Simulation summary

At the DFT-HSE06 level, interstitial H near the interfaces of SiO2 on 4H-SiC(0001) and (000-1) (1.1 Å into the amorphous SiO2 from interface 2, the C face, (000-1), of 4H-SiC against SiO2, bonded to 1 O at charge +1, bonded to 1 O at charge -1) (remark: one site in one model; this method missed its lab check) shows an isotropic C-13 hyperfine coupling of the atom with the most spin (charge state 0) of 106.2 MHz.